YIn4N5 (I4/m), +1.5% biaxial strain in the (001) plane | DFT-r2SCAN | average electron effective mass: 0.12 m₀
LuLaSi2O7 (C2), strained +6.75% in shear between [100] and [010] | DFT-r2SCAN | average electron effective mass: 0.56 m₀
SnRbCsFI5 (Imm2) | DFT-PBEsol | average electron effective mass: 0.22 m₀
HfGeSi4N8 (I-4), uniaxially strained by +1.5% along [001], zero transverse strain | GFN1-xTB (tight binding) | average electron effective mass: 1.00 m₀
SbAlSe2Te (R3m) | PBE+D3(BJ) (remark: doubtful: the gap is so narrow that the bands may be inverted) | average electron effective mass: 0.23 m₀
Pb2ZrTiO6 (Amm2), +0.75% biaxial strain in the (001) plane | DFT-PBEsol (remark: doubtful) | average electron effective mass: 0.46 m₀
ordered W0.5Mo0.5O2 (Cm) | DFT (LDA) (remark: doubtful) | average electron effective mass: 0.64 m₀
HfSi2O6 (C222), -0.8% (100) biaxial strain | WC | average electron effective mass: 0.56 m₀
MoSSe (P3m1), +1.5% biaxial strain in the (0001) plane, other dimensions held | DFT (LDA) | average electron effective mass: 0.59 m₀
ordered Mg0.5Zn0.5O (P4/mmm), ε_[100] = +1%, uniaxial | DFT-PBE | average electron effective mass: 0.25 m₀
ZrSi2O6 (C2), +2% uniaxial strain along [100] | WC | average electron effective mass: 0.69 m₀
ordered In0.25Ga0.75P (R3m) | LAK | average electron effective mass: 0.21 m₀